{"formula": "Ba12La7TmTi8Nb8O60", "sg": "P3m1", "xc": "r²SCAN", "crystallographic density D_x [g/cm³]": 6.29, "energy above the lowest-energy combination of other phases [meV per atom]": 46}
{"formula": "orthorhombic LiNb2O5(1 1 0) surface", "sg": "Cmmm", "xc": "r²SCAN", "workfunction [eV]": 2.76}